Task: estimate the DFT-r2SCAN result for Mg₂NF in Pmma, #51.
Answer: density 2.77 g/cm³, energy above competing phases 107 meV/atom and cohesive energy 4.19 eV/atom
Experiment gives Mg2NF (tetragonal, I41/amd) a density of 3.07 g/cm³ (X-ray density, powder X-ray diffraction).

Q: What does r2SCAN+rVV10 give for Sn₂ZnK₂Se₆ in P4/ncc, #130?
A: The density is 4.37 g/cm³, the energy above competing phases is 0 meV/atom and the cohesive energy is 3.28 eV/atom.
In experiments on Sn2ZnK2Se6 (tetragonal), the density is 4.366 g/cm³ (calculated from the unit cell, X-ray).

Q: What does DFT-r2SCAN give for CoCr₂P₃ in P6₃/mmc, #194?
A: The density is 5.86 g/cm³, the energy above competing phases is 155 meV/atom, the cohesive energy is 4.04 eV/atom and the states at Fermi level is 0.39 per eV per atom.

Task: estimate the DFT-r2SCAN result for Al₄Pd₂Li in R-3m, #166.
Answer: density 5.08 g/cm³, energy above competing phases -3 meV/atom, cohesive energy 4.12 eV/atom and states at Fermi level 0.29 per eV per atom

Q: What does r2SCAN+rVV10 give for beryllium carbonate (BeCO₃) in P2₁, #4?
A: The density is 2.35 g/cm³ and the cohesive energy is 6.01 eV/atom.

Q: What does DFT-PBEsol give for PdLi₃Si in R3m, #160?
A: The density is 3.78 g/cm³ and the states at Fermi level is 0.17 per eV per atom.

Q: What does rev-vdW-DF2 give for TaI₂F₇ in C2/c, #15?
A: The density is 4.49 g/cm³ and the energy above competing phases is 143 meV/atom.

Q: What does DFT-r2SCAN give for A15 Ti3Ir in Pm-3n?
A: The density is 8.85 g/cm³, the energy above competing phases is -32 meV/atom and the states at Fermi level is 0.93 per eV per atom.